Calculated properties

## P segregated at the Σ9 (221)[1-10] symmetric tilt grain boundary in fcc Cu, substituted for the most compressed Cu atom, one solute atom per 0.77 nm² of grain boundary
r2SCAN results
remark: this method missed its lab check
segregation energy relative to a substitutional site in bulk Cu (negative = favorable segregation): 0.08 eV